DFT results

## gas-phase reaction NH2Cl → NHCl + H
a collision-limit estimate on ωB97M-V//PBE0-D3(BJ) results
remark: not checked against measurements
log10 of an upper bound on the high-pressure rate constant in s⁻¹ at 200 °C: -25.7
log10 of an upper bound on the high-pressure rate constant in s⁻¹ at 300 °C: -18.3
log10 of an upper bound on the high-pressure rate constant in s⁻¹ at 400 °C: -13.0

## gas-phase reaction Nb(NtBu)(OiPr)3 → Nb(NtBu)(OiPr)2 + OiPr
a collision-limit estimate on ωB97M(2)//PBE0-D3(BJ) results
remark: not checked against measurements
log10 of an upper bound on the high-pressure rate constant in s⁻¹ at 200 °C: -28.8
log10 of an upper bound on the high-pressure rate constant in s⁻¹ at 300 °C: -20.0
log10 of an upper bound on the high-pressure rate constant in s⁻¹ at 400 °C: -13.8

## gas-phase reaction MoO2Cl2 → MoOCl2 + O
a collision-limit estimate on ωB97M(2)//PBE0-D3(BJ) results
remark: not checked against measurements
log10 of an upper bound on the high-pressure rate constant in s⁻¹ at 200 °C: -49.0
log10 of an upper bound on the high-pressure rate constant in s⁻¹ at 300 °C: -37.3
log10 of an upper bound on the high-pressure rate constant in s⁻¹ at 400 °C: -29.0

## gas-phase reaction Ti(nPr)4 → Ti(nPr)3 + nPr
a collision-limit estimate on r²SCAN-D4//PBE0-D3(BJ) results
remark: not checked against measurements
log10 of an upper bound on the high-pressure rate constant in s⁻¹ at 200 °C: -7.6
log10 of an upper bound on the high-pressure rate constant in s⁻¹ at 300 °C: -2.8
log10 of an upper bound on the high-pressure rate constant in s⁻¹ at 400 °C: 0.6